1. Ge₂SbTe₄ (space group C2/m), start: PBEsol: G₀W₀@PBEsol quasiparticle weight Z at the Fermi level by G0W0 from PBEsol 0.707, narrowing of the bands at the Fermi level by G0W0 from PBEsol -10 %, occupied bandwidth by G0W0 from PBEsol 5.28 eV
2. NaBaNb2O6 (space group P4/mmm), start: PBEsol: G₀W₀@PBEsol quasiparticle weight Z at the Fermi level by G0W0 from PBEsol 0.645, narrowing of the bands at the Fermi level by G0W0 from PBEsol 8 %, occupied bandwidth by G0W0 from PBEsol 0.64 eV